Computed values

Crystal  Space group  Case  Functional  Near-Fermi-level density of states (DOS, window half-width ≈ 0.4 eV) [states/eV per atom]
Zr3Zn3N  Fd-3m  As_Zn (6-fold site), substituted fraction x = 1/12  r²SCAN+SOC  0.561
Ti3ZnN  Pm-3m  Ti_Zn^0, supercell of 35 atoms  GGA-PBEsol  0.717